First-principles data

Crystal; Symmetry; System; Theory; Remark; Result
bare (-111) surface of monoclinic HfO2; -; Al atom (bonded to 3 C, and to O of the surface) of intact adsorbed AlEt3, coverage 0.76 per nm²; PBEsol ΔSCF on r2SCAN+rVV10 geometries; not checked against measurements; XPS chemical shift of Al 2p3/2 relative to aluminum bonded to 3 C in gaseous triethylaluminum (TEA) -1.57 eV
inward diffusion of B at the Ru/Si-terminated CsCl-type RuSi(110) surface; -; 1.4 B atoms/nm², from its most stable site up to 2.15 Å deep to that 2.15 to 4.3 Å deep; BEEF-vdW on rescaled rev-vdW-DF2 geometries; "not checked against measurements; a host atom moved far off its site"; overall ΔE‡ (no ZPE correction) 2.77 eV
NO(ads) on β-Mo2N(001) (Mo/N-term.); -; -; detailed balance with unit sticking on rev-vdW-DF2; this method missed its lab check on binding energies; "common logarithm of the desorption rate coefficient k_des in s⁻¹ at 200 °C -22.3; common logarithm of the desorption rate coefficient k_des in s⁻¹ at 300 °C -15.4; common logarithm of the desorption rate coefficient k_des in s⁻¹ at 400 °C -10.6"
cyclo[C(CHC)CHCHCHCHCH]* → cyclo[C(CHC)CHCCHCHCH]* + H* on Ru(0001); -; -; RPBE//rev-vdW-DF2; not checked against measurements; reaction energy for separately adsorbed reactants and products 0.37 eV
Bi substituting for Al at the Σ7 (321)[-111] symmetric tilt grain boundary in fcc Al; -; one Bi atom per 0.30 nm² of boundary, pulled along its normal at 0 K with the lateral lattice held, 52-site bicrystal 4.9 Å across at its narrowest with boundaries 14 Å apart, strain counted from the clean bicrystal's length, tension positive; PBEsol; -; "normal stress at 0% strain -2.1 GPa; normal stress at 3% strain 0.8 GPa; normal stress at 6% strain 2.8 GPa; normal stress at 9% strain 4.5 GPa; normal stress at 12% strain 6.0 GPa"
the reaction Ta(CH3O)(NH)* → Ta(CH3O)* + NH* on N-terminated ε-TaN(10-11); -; -; harmonic transition-state theory on optB88-vdW//rev-vdW-DF2; "the same calculation in rev-vdW-DF2 missed its lab check on barriers; the saddle has no imaginary mode on a rigid slab"; "decadic logarithm of the forward rate coefficient in s⁻¹ at 200 °C 4.7; decadic logarithm of the forward rate coefficient in s⁻¹ at 300 °C 6.1; decadic logarithm of the forward rate coefficient in s⁻¹ at 400 °C 7.0; 300 °C reverse rate constant per site at unit coverages, log10(k/s⁻¹) 7.8"
reaction Ni(CO)4* → Ni(CO)3* + CO* on Al/Ni-terminated NiAl(110) precovered with 5.3 CH3 per nm²; -; 0.94 nm² cell; harmonic transition-state theory on r2SCAN+rVV10//rev-vdW-DF2; "the same calculation in rev-vdW-DF2 missed its lab check on clean surfaces' barriers; counts from the reactant's rearranged layer; the top may be too high, as its layer is in a higher form than the reactant's; any barrier to entering the layer is left out; may be too fast, as any rise to the separated fragments isn't counted"; decadic logarithm of the reactive sticking coefficient at 300 °C in the absence of blocking by the layer -1.2
16-formula-unit anatase TiO2 cell containing 1 Pb_Ti and 1 oxygen vacancy (V_O); -; lowest arrangement found, stress-free, space group Pm, the ideal anatase cell's axes a ≤ b; PBEsol; the same calculation in PBEsol on the r2SCAN+rVV10 structure missed its lab check; "electronic contribution to the permittivity along a 6.57; high-frequency relative permittivity ε_∞ in the b direction 6.77; optical permittivity ε_∞ along c 6.19"
B-ditantalum pentoxide; -; zinc at an interstitial site; r2SCAN with HSE06 band edges; "a lower state may be missing; a further charge may be stable"; "q_max (stable charge states) 2 e; minimum stable charge q_min 1 e"
La-doped wurtzite AlN with La on 4.17% of cation sites; -; stress-free, one quasi-random Al46La2N48 cell; PBEsol; the same calculation in r2SCAN+rVV10 missed its lab check; "optical dielectric constant normal to the c-axis 4.83; ε∞ (E ∥ c) 5.03"
decomposition of surface-bound C2H4 to 2 surface-bound CH2 fragments on the Mo(111) facet; -; -; harmonic transition-state theory on optB88-vdW//rev-vdW-DF2; the same calculation in rev-vdW-DF2 missed its lab check on barriers; "decadic logarithm of the forward rate coefficient in s⁻¹ at 200 °C 3.4; decadic logarithm of the forward rate coefficient in s⁻¹ at 300 °C 5.1; decadic logarithm of the forward rate coefficient in s⁻¹ at 400 °C 6.3; 300 °C reverse rate constant per site at unit coverages, log10(k/s⁻¹) 5.2; common logarithm of the reaction probability per molecule striking the surface from the gas at 300 °C 0.0"
gas-phase dissociative ionization e⁻ + InH3(NMe3) → InH3 + NMe3⁺ + 2 e⁻; -; -; ωB97M-V//ωB97X-D3(BJ); not checked against measurements; thermochemical threshold E_th(0 K) 8.64 eV
MoO2ClI → MoO2I + Cl (gas phase); -; -; ωB97M-V//ωB97X-D3(BJ); not checked against measurements; 0 K bond dissociation energy 4.11 eV
InGaZnO4 (amorphous, low density, 4.75 g/cm³); -; O atom (neighbours Ga at 1.83 Å (which has 4 O), In at 2.14 Å (6 O), In at 2.14 Å (5 O)), defect-free, quenched sample 2, 1 eV broadening, energy scale calibrated to ZnO's measured peak; LAK with a full core hole on r2SCAN geometries; "such values missed their lab check; a learned potential made the glass"; "onset energy of the oxygen K-edge NEXAFS spectrum at the 0.25 Mb level 531.43 eV; E_centroid (O K-edge XAS, 528–548 eV) 538.55 eV; O K-edge NEXAFS peak position (1st of 3) 533.3 eV; energy of the 2nd of 3 peaks in the O K-edge XANES 539.2 eV; E_peak (O K-edge absorption, peak 3 of 3) 542.8 eV"
(2×1)-reconstructed Si(100) surface with each dimer atom capped by a single H; -; band of the symmetric C-H stretch of CH3 bonded to C (3 modes per cell) at the reacting site after the step Si-H* + Hf(NEtMe)4 → Si-Hf(NEtMe)3* + HNEtMe, 1.2 nm² cell; rev-vdW-DF2; the product may have lower forms; intensity-weighted band centre (harmonic) 2935 1/cm
the reaction SiCl2N(C(CH3)(NCH3))(CH3)* → SiClN(C(CH3)(NCH3))(CH3)* + Cl* on Ni-terminated δ-Ni2Si(100) (axes b < a < c); -; -; harmonic transition-state theory on r2SCAN+rVV10//rev-vdW-DF2; the same calculation in rev-vdW-DF2 missed its lab check on barriers; "decadic logarithm of the forward rate coefficient in s⁻¹ at 200 °C 10.4; decadic logarithm of the forward rate coefficient in s⁻¹ at 300 °C 10.7; decadic logarithm of the forward rate coefficient in s⁻¹ at 400 °C 10.9; 300 °C reverse rate constant per site at unit coverages, log10(k/s⁻¹) 6.7"
rutile GeO2; P42/mnm; Ga on Ge's site, with the pure elements as reservoirs; r2SCAN with HSE06 band edges; not checked against measurements; "formation energy with the Fermi level at midgap 0.28 eV; favored charge state for the Fermi level at the gap center -1 e"
amorphous oxide of In and Zn in the atomic ratio 1:5; -; "Zn atom (bonded to 4 O; 3.86 Å from the defect) at interstitial H (charge -1; as H on metal; nearest metals Zn at 1.7 Å, Zn at 1.9 Å, Zn at 2.3 Å, Zn at 2.6 Å and Zn at 3.1 Å)"; r2SCAN; "not checked against measurements; a learned potential made the glass; usually not the lowest form at this charge; without the cell's charged background, about 0.2 eV higher per unit of positive charge; with the core hole its sign may differ"; "initial-state Zn 1s binding energy relative to the average for zinc in the defect-free film -0.10 eV; defect-induced initial-state shift in the Zn 1s binding energy of the same atom 0.03 eV"
the gas-phase dissociative electron attachment e⁻ + TaF2(OH) → TaF(OH)⁻ + F; -; -; r2SCAN-D4//ωB97X-D3(BJ); "not checked against measurements; a ground state's spin is unsure"; thermochemical threshold E_th(0 K) 5.79 eV
pristine Co(0001); -; "O atom (bonded to C, and to 3 Co of the surface; accepting an H bond from O) of intact adsorbed acetylacetone (enol), coverage 1.19 per nm²"; RPBE ΔSCF on r2SCAN+rVV10 geometries; its lab check passed, but had no case like this; O 1s core-level binding energy (CLBE, Fermi-level reference, aligned to one measured peak) 531.28 eV
bare W(110); -; "reaction [C2H5O]* + HfCp(NMe2)3 → NMe2* + [C2H5O]Hf(C5H5)(NMe2)2 (HfCp(NMe2)3 = (cyclopentadienyl)tris(dimethylamido)hafnium) at a full inhibitor layer of ethanol (bound by EtOH → C2H5O* + ½ H2; 6.7 per nm²), 1.48 nm² cell"; r2SCAN+rVV10; "not checked against measurements; an inhibitor lifts off the surface, over an unknown barrier; from a constrained structure, not a true saddle"; "E_TS − E(separated reactants) 3.91 eV; transition-state energy relative to the adsorbed state 4.68 eV"
β-Si3N4; P63/m; C on N's site next to interstitial H, charge 0, Cs symmetry, local vibrational mode: the highest of 2, mainly a stretch of C-H; r2SCAN; -; "proportion of the vibrational mode's kinetic energy localised on the hydrogen of the defect 0.93; proportion of the vibrational mode's kinetic energy localised on the carbon of the defect 0.07; angle between the c axis and the displacement of the defect H atom 90 °"
amorphous Ga2O3 (a-Ga2O3); -; O atom (bonded to 3 Ga at 1.86 to 1.92 Å) (the higher in coupling of 2 such), defect-free, quenched sample 3; r2SCAN with semicore states; "such values missed their lab check; a learned potential made the glass"; nuclear quadrupole coupling constant C_Q of ¹⁷O 5.23 MHz
cleavage of free IrCl(PF3)2⁺ into Ir(PF3)2 and Cl with the charge retained on the Cl fragment; -; -; ωB97M-V//ωB97X-D3(BJ); not checked against measurements; fragmentation energy at 0 K 8.53 eV